DFT results

## L12 Fe3Ge, (111) facet, 8.3 Å film
DFT-LDA results
remark: doubtful: it includes the strain energy of another functional's geometry
surface energy: 2.03 J/m²

## Mo3Al8 in #12, Re-for-Mo substitution (ReMo) (12-fold site), 1 in 9
GGA-PBEsol results
density of states within about 0.4 eV of the Fermi level: 0.249 states/eV per atom